{"compound": "Ti3Cr2N5", "space_group": "C2/m", "method": "GGA-PBEsol", "remark": "doubtful: the k-mesh, or the interpolation on it, may be too coarse", "density of states within about 0.4 eV of the Fermi level [states/eV per atom]": 0.427}
{"compound": "Ag3PS4", "space_group": "Pmn2_1", "method": "GGA-PBE", "remark": "doubtful: it includes the strain energy of another functional's geometry", "energy of formation [eV per atom]": -0.19}
{"compound": "BiSb3Se3Te3", "space_group": "Cm", "system": "2D form, 1 layer", "method": "r2SCAN+D3(BJ)", "energy of formation [eV per atom]": -0.17}
{"compound": "SnGeO4", "space_group": "Cmmm", "system": "(010) surface, 13.3 Å film", "method": "vdW-DF2", "ionization potential [eV]": 7.65}
{"compound": "CdGeBr6", "space_group": "R3", "system": "2D form, 3 layers", "method": "HSE06@PBE", "remark": "doubtful", "electron affinity [eV]": 5.24}
{"compound": "Y3LuO3S3", "space_group": "Pm", "method": "MACE-MPA-0 (machine-learned potential)", "volume [Å³ per atom]": 19.5}
{"compound": "TaNb", "space_group": "Pm-3m", "method": "GGA-PBEsol", "density of states within about 0.2 eV of the Fermi level [states/eV per atom]": 1.447, "mean Fermi velocity [10⁵ m/s]": 5.434, "shear modulus (Hill average) [GPa]": 53.28, "Young's modulus (Hill average) [GPa]": 146.5, "elastic constant C11 [GPa]": 274.2, "elastic constant C12 [GPa]": 155.3}
{"compound": "NbSnS4", "space_group": "P2/m", "system": "2D form, 1 layer", "method": "PBE+D3(BJ)", "work function [eV]": 5.67}